First-principles data

alpha-CdSO4 (Pmn21) was studied in r²SCAN+D4, where its ΔHf equals -1.58 eV atom⁻¹. As measured, it has a formation enthalpy of -222 kcal/mol (298 K).